Calculated properties

Formula	Symmetry	System	Method	Remark	Result
hexagonal Ti5Si3 (titanium silicide)	P63/mcm, #193	Si interstitial	r²SCAN + transition-state theory with r²SCAN vibrations	this method missed its lab check on diffusion in compounds; uses lower magnetic states in which it wasn't relaxed	log10 of the defect's own diffusion coefficient in cm²/s at 300 °C (along c) -22.4
the Al adatom on Al-terminated L12 Al3Zr(110)	-	ideal cut, lowest-energy termination	RPBE + transition-state theory with r²SCAN vibrations	the same calculation in r2SCAN missed its lab check on pure metals' adatoms	log10 of the defect's own diffusion coefficient in cm²/s at 300 °C (along [001]) -8.3; log10 of the surface mass-transport diffusivity δD in cm³/s at 100 °C (along [001], stoichiometric crystal) -24.7; log10 of the surface mass-transport diffusivity δD in cm³/s at 300 °C (along [001], stoichiometric crystal) -19.5; log10 of the surface mass-transport diffusivity δD in cm³/s at 400 °C (along [001], stoichiometric crystal) -18.0
orthorhombic Ni5Al3 intermetallic	Cmmm, #65	Al interstitial, with lattice parameters ordered a < b	RPBE + transition-state theory with r²SCAN vibrations	the same calculation in r2SCAN missed its lab check on diffusion in compounds; its lowest form is Al on Ni's site plus Ni interstitial; a lower path may exist	log10 of the defect's own diffusion coefficient in cm²/s at 300 °C (along c) -13.3
trigonal Ni2Al3 intermetallic	P-3m1, #164	Ni interstitial	r²SCAN + transition-state theory with r²SCAN vibrations	this method missed its lab check on diffusion in compounds	log10 of the defect's own diffusion coefficient in cm²/s at 300 °C (in the basal plane) -24.3
the Si vacancy on Pd-terminated Fe2P-type Pd2Si(10-11)	-	ideal cut, lowest-energy termination	r²SCAN + transition-state theory with r²SCAN vibrations	this method missed its lab check on pure metals' adatoms; the vibrations may not be converged with the k-points; a lower path may exist; a lower form of the defect may exist; the crystal distorts easily, so it may depend on the cell; may be far off, as the crystal is nearly unstable	log10 of the defect's own diffusion coefficient in cm²/s at 300 °C (along [010]) -13.9; log10 of the surface mass-transport diffusivity δD in cm³/s at 100 °C (along [010], stoichiometric crystal) -33.9; log10 of the surface mass-transport diffusivity δD in cm³/s at 300 °C (along [010], stoichiometric crystal) -24.9; log10 of the surface mass-transport diffusivity δD in cm³/s at 400 °C (along [010], stoichiometric crystal) -22.3
Ni_ad on Al/Ni-terminated NiAl(110) (CsCl prototype)	-	ideal truncation of the bulk crystal	r²SCAN + transition-state theory with r²SCAN vibrations	this method missed its lab check on pure metals' adatoms; uses lower magnetic states in which it wasn't relaxed	log10 of the defect's own diffusion coefficient in cm²/s at 300 °C (along [001]) -6.0; log10 of the surface mass-transport diffusivity δD in cm³/s at 100 °C (along [001], stoichiometric crystal) -36.2; log10 of the surface mass-transport diffusivity δD in cm³/s at 300 °C (along [001], stoichiometric crystal) -27.2; log10 of the surface mass-transport diffusivity δD in cm³/s at 400 °C (along [001], stoichiometric crystal) -24.7
rhombohedral Al5Mo intermetallic	R-3c, #167	Mo_Al-V_Al pair	RPBE + transition-state theory with r²SCAN vibrations	the same calculation in r2SCAN missed its lab check on diffusion in compounds	log10 of the defect's own diffusion coefficient in cm²/s at 300 °C (in the basal plane) -15.7
V_Si on the Ru/Si-terminated (211) surface of CsCl-type RuSi	-	ideal truncation of the bulk crystal	RPBE + transition-state theory with r²SCAN vibrations	the same calculation in r2SCAN missed its lab check on pure metals' adatoms; this ideal face wouldn't be stable in equilibrium	log10 of the defect's own diffusion coefficient in cm²/s at 300 °C (along [01-1]) -12.5; log10 of the surface mass-transport diffusivity δD in cm³/s at 100 °C (along [01-1], stoichiometric crystal) -50.2; log10 of the surface mass-transport diffusivity δD in cm³/s at 300 °C (along [01-1], stoichiometric crystal) -36.3; log10 of the surface mass-transport diffusivity δD in cm³/s at 400 °C (along [01-1], stoichiometric crystal) -32.4
atomic Ti adsorbed on the Si-terminated surface of (021)-oriented C49 TiSi2	-	ideal truncation of the bulk crystal	RPBE + transition-state theory with r²SCAN vibrations	the same calculation in r2SCAN missed its lab check on pure metals' adatoms; uses lower magnetic states in which it wasn't relaxed; another, rearranged cut of this plane is lower; this ideal face wouldn't be stable in equilibrium	log10 of the defect's own diffusion coefficient in cm²/s at 300 °C (along [100]) -13.3; log10 of the surface mass-transport diffusivity δD in cm³/s at 100 °C (along [100], stoichiometric crystal) -44.8; log10 of the surface mass-transport diffusivity δD in cm³/s at 300 °C (along [100], stoichiometric crystal) -32.4; log10 of the surface mass-transport diffusivity δD in cm³/s at 400 °C (along [100], stoichiometric crystal) -29.0
orthorhombic ZrSi2 (zirconium silicide)	Cmcm, #63	Zr interstitial	RPBE + transition-state theory with r²SCAN vibrations	the same calculation in r2SCAN missed its lab check on diffusion in compounds; a lower path may exist	log10 of the defect's own diffusion coefficient in cm²/s at 300 °C (along a) -7.4
the Sc vacancy on Sc/Si-terminated CrB-type ScSi(010)	-	ideal cut, lowest-energy termination	r²SCAN + transition-state theory with r²SCAN vibrations	this method missed its lab check on pure metals' adatoms; uses lower magnetic states in which it wasn't relaxed	log10 of the defect's own diffusion coefficient in cm²/s at 300 °C (across [001]) -29.2; log10 of the surface mass-transport diffusivity δD in cm³/s at 100 °C (across [001], stoichiometric crystal) -59.9; log10 of the surface mass-transport diffusivity δD in cm³/s at 300 °C (across [001], stoichiometric crystal) -42.2; log10 of the surface mass-transport diffusivity δD in cm³/s at 400 °C (across [001], stoichiometric crystal) -37.3
single silicon atom adsorbed on the calcium-terminated (010) face of CaSi in the CrB structure	-	most stable termination, unreconstructed	PBEsol + transition-state theory with r²SCAN vibrations	the same calculation in r2SCAN missed its lab check on pure metals' adatoms	log10 of the defect's own diffusion coefficient in cm²/s at 300 °C (across [001]) -14.3; log10 of the surface mass-transport diffusivity δD in cm³/s at 100 °C (across [001], stoichiometric crystal) -35.3; log10 of the surface mass-transport diffusivity δD in cm³/s at 300 °C (across [001], stoichiometric crystal) -26.1; log10 of the surface mass-transport diffusivity δD in cm³/s at 400 °C (across [001], stoichiometric crystal) -23.6